Calculations on La8P4S3 (C2/m) with hybrid DFT (HSE06) yield a density of states within about 0.4 eV of the Fermi level of 0.417 states/eV per atom.

Calculations on a Mg3ZnAl(110) slab (C2/m) (8.3 Å thick layer) with hybrid DFT (HSE06) yield a density of states within about 0.2 eV of the Fermi level of 0.402 states/eV per atom.

Calculations on YZrSb (I4/mmm) with r2SCAN+SOC yield a density of states within about 0.4 eV of the Fermi level of 0.911 states/eV per atom.

With hybrid DFT (HSE06), we obtain for Se incorporated on the Ga sublattice (SeGa) in TlSe-type In0.5Ga0.5Te (I4/mcm) (1 in every 8 substituted) (remark: doubtful: it includes the strain energy of another functional's geometry) a substitution energy of 2.84 eV.